(100) Ho3PbN surface (#221) by DFT (r2SCAN) => specific surface energy 0.91 J/m2
(10-13) AlTi2V2N3 surface (#194) by DFT (r2SCAN) => specific surface energy 2.17 J/m2
Ba4InI3 (P2/c), (010) surface by r2SCAN+rVV10 => specific surface energy 0.33 J/m2
(20-1) AgGa15Ge4Sb8Te4 surface (#8) by r2SCAN+rVV10 => specific surface energy 0.70 J/m2
(110) Na2Mn(SO4)2 surface (#15) by r2SCAN+U+rVV10 => specific surface energy 0.62 J/m2
BiAlTeO6 (P312), (11-22) surface by r2SCAN+rVV10 => specific surface energy 1.20 J/m2
HfIr2 (I41/amd), (001) surface by DFT (r2SCAN) => specific surface energy 2.74 J/m2
(11-20) bismuth scandate surface (#161) by r2SCAN+rVV10 => specific surface energy 1.28 J/m2
GdNi2Zn3 (P6/mmm), (20-21) surface by DFT (r2SCAN) => specific surface energy 1.49 J/m2
(111) MnFeB3 surface (#63) by DFT (r2SCAN) => specific surface energy 1.99 J/m2
(01-15) Zr2NiAl3 surface (#166) by DFT (r2SCAN) => specific surface energy 2.02 J/m2
(100) Cd2SiTe4 surface (#121) by DFT (r2SCAN) => specific surface energy 0.27 J/m2
(001) Y7BiV8O32 surface (#82) by DFT (r2SCAN) => specific surface energy 0.75 J/m2
(111) Rh16Pt7Cu surface (#8) by DFT (r2SCAN) => specific surface energy 2.43 J/m2
(21-30) Ti5Si3C surface (#193) by DFT (PBEsol) => specific surface energy 2.45 J/m2
(100) NaCl-type strontium telluride surface by r2SCAN+rVV10 => specific surface energy 0.43 J/m2
Cu4Au3Al (Immm), (001) surface by DFT (r2SCAN) => specific surface energy 1.16 J/m2
NaTmMo2O8 (P4/nnc), (101) surface by DFT (r2SCAN) => specific surface energy 0.43 J/m2
Ga7Te10 (R32), (12-32) surface by DFT (r2SCAN) (remark: perhaps lowered by a distortion) => specific surface energy 0.35 J/m2
Bi2SeS2 (Pnma), (301) surface by r2SCAN+rVV10 => specific surface energy 0.38 J/m2
(111) Sr2CuGeSi2 surface (#69) by DFT (r2SCAN) => specific surface energy 0.90 J/m2
(210) double perovskite barium magnesium tungstate surface by r2SCAN+rVV10 => specific surface energy 1.47 J/m2
(01-18) ordered Mg0.5Zn0.5Se surface (#160) by DFT (r2SCAN) => specific surface energy 0.47 J/m2
(211) LiRh2Si2 surface (#127) by DFT (PBEsol) => specific surface energy 1.52 J/m2
(11-1) AgIr7N16 surface (#1) by DFT (r2SCAN) => specific surface energy 0.79 J/m2
(111) cubic thallium(I) iodide surface by r2SCAN+rVV10 => specific surface energy 0.27 J/m2
(100) Dy2PdGe surface (#11) by DFT (r2SCAN) => specific surface energy 0.97 J/m2
Pb15MnS48 (P1), (101) surface by r2SCAN+rVV10 (remark: may be polar) => specific surface energy 0.26 J/m2
Cs2PdAs2 (Cmcm), (110) surface by DFT (r2SCAN) => specific surface energy 0.20 J/m2
Sb5Se (Imm2), (141) surface by r2SCAN+rVV10 => specific surface energy 0.41 J/m2
(103) ordered Mg0.75Zn0.25Te surface (#121) by DFT (r2SCAN) => specific surface energy 0.46 J/m2
(131) Mn2Co3Al surface (#65) by DFT (r2SCAN) => specific surface energy 2.42 J/m2